Simulation summary

Formula & Symmetry & Case & Functional & Remark & Defect formation energy [eV] \\
\hline
Ca2AgCu3Sn4 & P-4m2 & neutral Cu on the Sn site (Cu_Sn) (site 1 of 3), 30-atom cell, chemical potentials of the pure elements & PBEsol & doubtful & 0.8 \\
FeCoP4 & P2/m & neutral Fe vacancy, 24-atom cell, from the pure elements & WC & doubtful: it includes the strain energy of another functional's geometry & 3.4 \\
NaAg3HfS4 & P-43m & neutral Hf vacancy, 36-atom cell, from the pure elements & PET-OMat-S (machine-learned potential) & - & 7.6 \\
La2YSb2 & P4/mbm & neutral Sb vacancy, 30-atom cell, from the pure elements & r²SCAN+SOC & doubtful: it includes the strain energy of another functional's geometry & 4.0 \\
Zr3Pd12In & P4/mmm & neutral vacant Zr site (Va_Zr) (site 1 of 2), 32-atom cell, chemical potentials of the pure elements & r²SCAN & - & 4.6 \\
BaGaAl & P3m1 & neutral interstitial Ba (Ba_i), 54-atom cell, chemical potentials of the pure elements & r²SCAN+SOC & doubtful: it includes the strain energy of another functional's geometry & 2.0 \\
InGa2P3 & C2 & neutral vacant Ga site (Va_Ga) (site 1 of 2), 36-atom cell, chemical potentials of the pure elements & PBEsol & - & 4.3 \\
Ta8Mo & I4/mmm & neutral interstitial H atom (H_i), 27-atom cell, chemical potentials of the pure elements & PBEsol & - & -0.5 \\
Mg3VO4 & Pm-3m & neutral V vacancy, 32-atom cell, from the pure elements & r²SCAN & - & 0.3 \\
SbBrCl3 & P1 & neutral Cl on the Br site (Cl_Br) (site 1 of 2), 30-atom cell, chemical potentials of the pure elements & LDA & doubtful: it includes the strain energy of another functional's geometry & -0.1 \\
Sc4NiIn3 & P4/mmm & neutral Sc on the In site (Sc_In) (site 2 of 2), 32-atom cell, chemical potentials of the pure elements & r²SCAN+rVV10 & doubtful: it includes the strain energy of another functional's geometry & 1.0 \\
Zr2Pt3Se10 & P-3m1 & neutral Pt vacancy (site 2 of 2), 45-atom cell, from the pure elements & r²SCAN+D3(BJ) & - & 3.7 \\
Cs2PbF6 & P-3m1 & neutral interstitial Pb (Pb_i), 27-atom cell, chemical potentials of the pure elements & optPBE-vdW & doubtful: it includes the strain energy of another functional's geometry & -1.2 \\
Ba2CuO2F2 & I4/mmm & neutral vacant Cu site (Va_Cu), 35-atom cell, chemical potentials of the pure elements & SevenNet-l3i5 (machine-learned potential) & - & 0.9 \\
CsSc3Cu2Te6 & C2/m & neutral vacant Sc site (Va_Sc) (6-fold site), 36-atom cell, chemical potentials of the pure elements & r²SCAN+D3(BJ)-ATM & doubtful & 5.0 \\
Mg3Pd & P63cm & neutral Pd-on-Mg antisite (site 4 of 4), 24-atom cell, Pd-rich & PBEsol & - & -1.0 \\
MgCd2Zn3Te6 & Pm & neutral vacant Te site (Va_Te) (site 2 of 6), 24-atom cell, chemical potentials of the pure elements & PBEsol & - & 2.9 \\
Y3ZrIr8 & Cm & neutral vacant Ir site (Va_Ir) (site 2 of 4), 36-atom cell, chemical potentials of the pure elements & r²SCAN+SOC & doubtful: it includes the strain energy of another functional's geometry & 2.3 \\
CdSnO2 & Pm & neutral vacant O site (Va_O) (site 2 of 6), 24-atom cell, chemical potentials of the pure elements & HSE06 & doubtful: it includes the strain energy of another functional's geometry & 3.1 \\
Fe11Ge5 & Pm-3m & neutral Fe on the Ge site (Fe_Ge) (site 2 of 3), germanium-rich, 32 atoms/cell & PET-OMat-S (machine-learned potential) & - & 0.7 \\
OsGa2 & Fddd & neutral vacant Os site (Va_Os), gallium-rich, 36 atoms/cell & HSE06 & doubtful: it includes the strain energy of another functional's geometry & 1.5 \\
InGa3As4 & Pmm2 & neutral As on the Ga site (As_Ga) (site 1 of 2), 32-atom cell, chemical potentials of the pure elements & HSE06 & doubtful: it includes the strain energy of another functional's geometry & 2.5 \\
Ba2Ir2SnSi & P4mm & neutral Ir vacancy, 24-atom cell, from the pure elements & OFR2 & doubtful: it includes the strain energy of another functional's geometry & 1.1 \\
SrNi2Si & Pmmn & neutral Si on the Ni site (Si_Ni), 32-atom cell, chemical potentials of the pure elements & WC & doubtful: it includes the strain energy of another functional's geometry & 0.1 \\